Calculated properties

DLPNO-CCSD(T)/CBS//B3LYP-D4 plus ωB97M-V/SMD solvation gives Ga–As bond cleavage in Ga(OH)2(H2O)-AsH2 (a cluster model of GaAs) by HCl in aqueous solution (3 further explicit waters, etchant at 1 mol/L, its parts already together, a path on which the metal first binds the new group) (remark: this method missed its lab check; includes the metal's uptake of water; the metal may hold too few waters) a Gibbs free energy of the reactant complex relative to the separated reactants at 25 °C of -27.6 kJ mol⁻¹, a Gibbs free energy of the first transition state (Ga-Cl bond formation) relative to the separated reactants at 25 °C of -6.4 kJ mol⁻¹, a Gibbs free energy at 25 °C of intermediate Int1 (after the metal binds a new ligand other than water, before bond cleavage) referenced to the infinitely separated reactants of -55.4 kJ mol⁻¹, a ΔG(separated reactants → TS2) at 25 °C (H transfer) of 31.6 kJ mol⁻¹, a relative Gibbs energy ΔG of INT2 (bond uncleaved, incoming non-water group bound to the metal, 25 °C, separated reactants as zero) of -11.9 kJ mol⁻¹ and a product-complex free energy at 25 °C, referenced to the free reactants of -37.7 kJ mol⁻¹.
HSE06 gives the (B(Si) + V(O)) complex in HfSiO4 (I41/amd) (charge +2, spin 1/2, about Cs symmetry) a total spin population on the B atoms of -0.02 electrons, a total spin population on the Hf atoms of -0.01 electrons, a total spin population on the O atoms of 1.03 electrons and a total spin population on the Si atoms of 0.00 electrons.
r²SCAN+rVV10 gives a free-standing (101) film of 6 cation layers cut from tetragonal (P42/nmc) ZrO2 (indexed on a 3.6 × 3.6 × 5.2 Å cell, bare, doped with 1 Ti for Zr per 45 Å² cell, dopants in the middle layers) (remark: not checked against measurements) an average bond-vector distortion on doping, cation layer 1 from the surface, two-face average of 0.09 angstrom, an average bond-vector distortion on doping, cation layer 2 from the surface, two-face average of 0.09 angstrom and an average bond-vector distortion on doping, cation layer 3 from the surface, two-face average of 0.14 angstrom.
HSE06 at r²SCAN's lattice predicts that the (Cl(C) + Ga(Si)) complex in 4H-SiC (4H polytype, charge -1, C1 but nearly Cs symmetry) has a length of the shortest Cl–Si bond at the defect center of 2.160 angstrom.
LDA predicts that a bilayer of GaSe-type Ga2SSe (Se-Ga-Ga-S from the bottom) on GaS in AbbA AccA stacking (sites lettered from the bottom, anions in capitals, strained to a common lattice) (remark: not checked against measurements) has a ΔE relative to AbbA BaaB stacking of 50.85 meV per unit cell, an interlayer spacing d (between the facing atomic planes) of 3.771 angstrom and a potential step ΔV (upper minus lower vacuum) of -228.5 mV.
RPBE//r²SCAN+rVV10 gives the (0001) surface of α-quartz SiO2 with 9.7 F per nm², then 0.7 HF per nm² adsorbed (1.44 nm² cell) (remark: a rebuilt layer, which a real surface needn't reach) an E_vac(modified) − E_vac(unmodified), each relative to the potential deep in the slab of -0.04 eV.
PW6B95-D3(BJ)//ωB97X-D3(BJ) predicts that the gas-phase oxidative addition Ir(MeCp) + H2S → IrH(MeCp)(SH) (remark: the same calculation in ωB97M-V missed its lab check on activation energies; strong spin-orbit coupling is left out) has a 298 K activation enthalpy for the singlet channel measured from the separated-reactant asymptote of -130.1 kJ mol⁻¹.
RPBE//rev-vdW-DF2 gives the dissociation of adsorbed CH3CH2OH into CH2CH2OH* and H* on Ir(111) bearing 1.9 hexafluoroacetylacetonate per nm² (1.61 nm² cell, hfac: hexafluoroacetylacetonate) (remark: the clean surface's cell may differ in width) a coverage-induced shift of the transition-state energy from its clean-surface value, both relative to the gas phase of 0.37 eV.
ωB97X-D3(BJ) gives gaseous CrO2(OH)(OtBu) (name: (tert-butoxo)(hydroxo)dioxochromium) a net Hirshfeld charge on the Cr atom of 0.79 e, a Hirshfeld charge q per single-atom O ligand on the central Cr of -0.30 e, a Hirshfeld charge of the hydroxo ligand of -0.15 e and a Hirshfeld partial charge of the tert-butoxo ligand of -0.05 e.
harmonic transition-state theory on r²SCAN+rVV10//rev-vdW-DF2 predicts that the reaction CH3OH* → CH3O* + H* on Rh(211) precovered with 1.7 (Cp) per nm² (1.78 nm² cell) (remark: the same calculation in rev-vdW-DF2 missed its lab check on clean surfaces' barriers; the search may have missed a lower arrangement of the layer; any barrier to entering the layer is left out; the slab's lower magnetic state isn't used) has a log10 γ (reaction probability per gas-phase collision with the surface, no blocking by the layer, 300 °C) of -0.1.
HSE06 on r²SCAN geometries gives an In atom (bonded to 6 O; 3.84 Å from the defect) at an O vacancy holding one H (charge +1; as H on metal; the missing O was bonded to 1 Ga and 3 Zn; nearest metals Ga at 1.8 Å, Zn at 2.1 Å, Zn at 2.4 Å, Zn at 2.5 Å and In at 3.2 Å) in amorphous oxide with a metal composition of In:Ga:Zn = 3:2:1 (remark: such values missed their lab check, which had only other elements; a learned potential made the glass) a C_Q(¹¹⁵In) of 272 MHz.
PBEsol on HSE06 geometries gives the (La(Hf) + Nb(Hf)) complex in monoclinic HfO2 (charge +2, spin 1, about C1 symmetry, nucleus: O with 3 Hf at 2.13 to 2.16 Å, 1 O at 2.36 Å and 1 La at 2.37 Å, 2.36 Å from the atom with the most spin) (remark: the sign means little, as η is near 1) a ¹⁷O NQCC of -0.51 MHz.